Task: estimate the LDA result for a NaLaPb2(311) slab (P4/mmm).
Answer: surface energy σ 0.71 J m⁻²

Task: estimate the r²SCAN+rVV10 result for the (121) surface of PrInO3 (Pnma).
Answer: surface energy σ 1.45 J m⁻²

Task: estimate the r2SCAN result for a ReSi(110) slab (P213).
Answer: surface energy σ 2.45 J m⁻²

Q: What does r2SCAN give for a Sc5Sn(310) slab (Cmcm)?
A: The surface energy σ is 1.19 J m⁻².

Task: estimate the r²SCAN+rVV10 result for a wurtzite ZnS(11-20) slab (P63mc).
Answer: surface energy σ 0.64 J m⁻²

Task: estimate the r2SCAN result for an OsSe2(010) slab (Pnnm).
Answer: surface energy σ 1.30 J m⁻²

Q: What does r2SCAN give for a Ho2NiIn(111) slab (Cmcm) (spin-paired calculation)?
A: The surface energy σ is 1.13 J m⁻².

Q: What does r2SCAN give for the (114) surface of Ti12SnSb3 (Pmmm)?
A: The surface energy σ is 1.59 J m⁻².

Q: What does r2SCAN give for an Ag2O3(101) slab (Fdd2) (remark: may be polar)?
A: The surface energy σ is 0.87 J m⁻².

Task: estimate the r2SCAN result for a Cu2C3S3(110) slab (P-1).
Answer: surface energy σ 0.23 J m⁻²

Task: estimate the r²SCAN+rVV10 result for a Gd3MgO(110) slab (Pm-3m).
Answer: surface energy σ 1.17 J m⁻²

Q: What does r2SCAN give for a CaMn2F6(11-22) slab (P-31m)?
A: The surface energy σ is 0.58 J m⁻².

Q: What does r2SCAN give for a Ca3Cd3Ga8(123) slab (Immm)?
A: The surface energy σ is 0.73 J m⁻².

Task: estimate the r²SCAN+rVV10 result for a CsSmSiS4(001) slab (P212121).
Answer: surface energy σ 0.25 J m⁻²

Q: What does PBEsol give for a Zr2Si(101) slab (I4/mcm)?
A: The surface energy σ is 2.20 J m⁻².

Q: What does r2SCAN give for the (01-1) surface of FeIn8(PF6)7F6 (P1)?
A: The surface energy σ is 0.07 J m⁻².

Task: estimate the r²SCAN+rVV10 result for the (001) surface of CuAlP2S6 (C2).
Answer: surface energy σ 0.14 J m⁻²

Q: What does r2SCAN give for the (212) surface of Ni2PtGa (P4/mmm)?
A: The surface energy σ is 1.86 J m⁻².

Q: What does r²SCAN+rVV10 give for a dhcp La(10-11) slab?
A: The surface energy σ is 0.94 J m⁻².

Q: What does r2SCAN give for a Sc2SbS(110) slab (Pnma)?
A: The surface energy σ is 0.96 J m⁻².

Q: What does r²SCAN+rVV10 give for a CuInSiTe4(101) slab (I-4) (remark: may be polar)?
A: The surface energy σ is 0.50 J m⁻².

Task: estimate the r2SCAN result for a LaPt4B(10-13) slab (P6/mmm).
Answer: surface energy σ 1.60 J m⁻²

Q: What does PBEsol give for the (101) surface of InAlBi2 (I-42d)?
A: The surface energy σ is 0.42 J m⁻².

Q: What does r2SCAN give for the (110) surface of Fe2TaGa (Fm-3m)?
A: The surface energy σ is 2.16 J m⁻².

Q: What does r²SCAN+rVV10 give for a RbCuTe2(010) slab (P21/c)?
A: The surface energy σ is 0.30 J m⁻².

Task: estimate the r²SCAN+rVV10 result for a Pb7Sn8NbTe16(10-1) slab (Cm).
Answer: surface energy σ 0.45 J m⁻²

Task: estimate the r2SCAN result for a BaOsGa3(110) slab (Pm-3m).
Answer: surface energy σ 1.06 J m⁻²

Task: estimate the r2SCAN result for a ThCr2Ge2C(101) slab (P4/mmm).
Answer: surface energy σ 1.41 J m⁻²

Task: estimate the r²SCAN+rVV10 result for a CdIn4Sb4S(11-26) slab (R3m).
Answer: surface energy σ 0.64 J m⁻²

Q: What does r²SCAN+U+rVV10 give for a MgV5O10(-112) slab (P1)?
A: The surface energy σ is 1.13 J m⁻².

Task: estimate the r2SCAN result for an Y2Al3Si(0001) slab (R-3m).
Answer: surface energy σ 1.29 J m⁻²

Q: What does r2SCAN give for a Mg(IO3)2(010) slab (P21)?
A: The surface energy σ is 0.58 J m⁻².